Computed values

DFT-r2SCAN gives BaZn2Si2 (I4/mmm) a dω/dP of the highest-frequency phonon of 8.9 cm-1/GPa, a γi of the highest-frequency mode of 1.62, a minimum mode Grüneisen parameter for frequencies at or above 50 cm-1 of -0.3 and a K of 67 GPa.